First-principles data

r²SCAN run on SrHf(BO3)2 (R-3) finished: atomic volume = 12.1 Å³/atom
vdW-DF3-opt2 run on BaMoS4 (#12) finished: atomic volume = 27.2 Å³/atom
r2SCAN+rVV10 run on Zn3As2Se6 (#217) finished: atomic volume = 26.5 Å³/atom
r²SCAN run on Mg2Ti4N3 (#166) finished: atomic volume = 12.9 Å³/atom